PBE0 gives rutile MgF2 (remark: the highest polar mode's) a TO phonon at Γ of 444 cm⁻¹.